DFT results

According to r2SCAN+U, Mn3O4 [I41/amd] has a shear modulus μ of 50 GPa and a tensile modulus of 133 GPa.
According to DFT (r2SCAN), V4Au2C3 [P-3m1] has a shear modulus μ of 93 GPa and a tensile modulus of 245 GPa.
According to DFT (r2SCAN), BaMg2Cu9 [R-3m] has a shear modulus μ of 40 GPa and a tensile modulus of 105 GPa.
According to DFT (r2SCAN), V$_{11}$HfO$_{18}$ [P1] has a shear modulus μ of 95 GPa and a tensile modulus of 249 GPa.